Computed values

At the r2SCAN, from the Fermi surface level, Pd2AsTe [P21/c] shows an average unscreened plasma frequency of 3.23 eV.
According to r2SCAN, from the Fermi surface, TlHgCa₂ [Amm2] has an average unscreened plasma frequency of 3.63 eV.
At the r2SCAN, from the Fermi surface level, Ir₃NiSi₂ [P-4m2] shows an average unscreened plasma frequency of 6.88 eV.
At the r2SCAN, from the Fermi surface level, Hf3TaC4 [R-3m] shows an average unscreened plasma frequency of 4.90 eV.